DFT results

rhombohedral MnCd3S2Se2 (R-3m); N12 (remark: doubtful: it includes the strain energy of another functional's geometry); heat of formation -0.31 eV/atom